We ran r2SCAN+rVV10//rev-vdW-DF2 on the reaction Ru(C2H5)Cp(CO)2* → Ru(C2H4)Cp(CO)2* + H* on Ru(10-11) (remark: the same calculation in rev-vdW-DF2 missed its lab check) and found that its activation barrier from the adsorbed reactant is 0.51 eV and its energy of the transition state relative to the gas-phase reactant is -3.40 eV.
When the reaction Al(N(CH3)2)(dmap)* → Al(dmap)* + N(CH3)2* on Al-terminated θ-CuAl2(001) (dmap: 1-dimethylamino-2-propoxide) is calculated with rev-vdW-DF2 (remark: this method missed its lab check; the saddle has no imaginary mode on a rigid slab), the activation barrier from the adsorbed reactant is 0.74 eV.
We ran r2SCAN+rVV10//rev-vdW-DF2 on the reaction AlH3(N(CH3)3)* → AlH3* + N(CH3)3* on Al/Ni-terminated NiAl(110) precovered with 4.3 CO per nm² (supercell area of 0.94 nm²) (remark: the same calculation in rev-vdW-DF2 missed its lab check on clean surfaces' barriers) and found that its activation barrier from the adsorbed reactant is 0.99 eV and its energy of the transition state relative to the gas-phase reactant is -1.46 eV.
When SiH(CH3)3* dissociation to Si(CH3)3* + H* at the (111) surface of copper is calculated with optB88-vdW//rev-vdW-DF2 (remark: the same calculation in rev-vdW-DF2 missed its lab check), the activation barrier from the adsorbed reactant is 0.35 eV and the energy of the transition state relative to the gas-phase reactant is -0.28 eV.
When the reaction Rh(acac)(CO)* → Rh(acac)* + CO* on Si-terminated MnP-type RhSi(011) (axes b < a < c) (acac: acetylacetonate) is calculated with rev-vdW-DF2 (remark: this method missed its lab check), the activation barrier from the adsorbed reactant is 0.97 eV.
When the reaction OH* → H* + O* on Ni/Si-terminated NiSi(010) (axes b < a < c) is calculated with RPBE//rev-vdW-DF2, the activation barrier from the adsorbed reactant is 1.15 eV.
We ran r2SCAN+rVV10//rev-vdW-DF2 on NH3* → NH2* + H* on Mo(110) already carrying 8.0 × 10¹⁴ O adatoms/cm² (supercell area of 1.12 nm²) (remark: the same calculation in rev-vdW-DF2 missed its lab check on clean surfaces' barriers) and found that its activation barrier from the adsorbed reactant is 0.98 eV, its reverse activation barrier from the separately adsorbed products is 1.39 eV and its energy of the transition state less that on the clean surface, both relative to the gas is 0.17 eV.
We ran r2SCAN+rVV10//rev-vdW-DF2 on the reaction SiF3I(a) → SiF2I(a) + F(a) on IrSi(011), Si termination, b < a < c axis convention (remark: the same calculation in rev-vdW-DF2 missed its lab check; the path may rise further; only an estimate, as no saddle converged; further bonds break past the saddle) and found that its activation barrier from the adsorbed reactant is 0.43 eV and its energy of the transition state relative to the gas-phase reactant is -0.08 eV.
We ran optB88-vdW//rev-vdW-DF2 on the fragmentation Ta(NH)F5(a) → TaF5(a) + NH(a) on (10-11)-oriented ε-TaN with nitrogen termination (remark: the same calculation in rev-vdW-DF2 missed its lab check; the barrier may be far too high, as the path may not begin at the reactant's lowest pose) and found that its activation barrier from the adsorbed reactant is 0.67 eV.
We ran r2SCAN+rVV10//rev-vdW-DF2 on NH2 dissociation to NH + H on Rh(111) with 7.9 preadsorbed NH per nm² (supercell area of 1.01 nm²) (remark: the same calculation in rev-vdW-DF2 missed its lab check on clean surfaces' barriers; the layer rearranges into a higher form than its reference, and a lower one may exist; the barrier may be too high, as the path starts above the reactants' lowest state; the slab's lower magnetic state isn't used) and found that its activation barrier from the adsorbed reactant is 1.44 eV.
When SiHBr2(ads) → SiHBr(ads) + Br(ads) on hexagonal MoSi2(10-11) (Si termination) is calculated with optB88-vdW//rev-vdW-DF2 (remark: the same calculation in rev-vdW-DF2 missed its lab check; the surface itself rearranges; an earlier saddle may be higher), the activation barrier from the adsorbed reactant is 0.05 eV.
When the reaction RuCl* → Ru* + Cl* on Al-terminated RuAl(100) precovered with 5.6 CH3 per nm² (supercell area of 1.07 nm²) is calculated with r2SCAN+rVV10//rev-vdW-DF2 (remark: the same calculation in rev-vdW-DF2 missed its lab check on clean surfaces' barriers), the activation barrier from the adsorbed reactant is 0.08 eV, the reverse activation barrier from the separately adsorbed products is 0.27 eV and the energy of the transition state less that on the clean surface, both relative to the gas is -0.49 eV.
When CF3* dissociation to CF2* + F* at the (110) surface of tungsten is calculated with optB88-vdW//rev-vdW-DF2 (remark: the same calculation in rev-vdW-DF2 missed its lab check; further bonds break past the saddle), the activation barrier from the adsorbed reactant is 0.02 eV.
We ran r2SCAN+rVV10//rev-vdW-DF2 on the reaction SiCl3CH3* → SiCl2CH3* + Cl* on Ir(111) (remark: the same calculation in rev-vdW-DF2 missed its lab check) and found that its activation barrier from the adsorbed reactant is 0.45 eV and its energy of the transition state relative to the gas-phase reactant is -0.25 eV.
We ran optB88-vdW//rev-vdW-DF2 on the reaction CoO(Cp)* → Co(Cp)* + O* on Co(0001) (remark: the same calculation in rev-vdW-DF2 missed its lab check; the barrier may be too low, as DFT didn't follow the whole path; the barrier may be far too high, as the path may not begin at the reactant's lowest pose) and found that its activation barrier from the adsorbed reactant is 0.88 eV.
We ran RPBE//rev-vdW-DF2 on the reaction SiHCH3* → SiCH3* + H* on Co/Si-terminated CoSi(100) (remark: the top lies below the separated reactants or products) and found that its activation barrier from the adsorbed reactant is 0.19 eV.